DFT results

Sr2MgPd4Zn3 [No. 115]
functional: r2SCAN
color coordinate L*: 85
CIE a*: -1
color parameter b*: 12
C*: 13

Ag9Au2Sn [P4/mmm]
functional: r2SCAN
color coordinate L*: 93
CIE a*: -2
color parameter b*: 7
C*: 7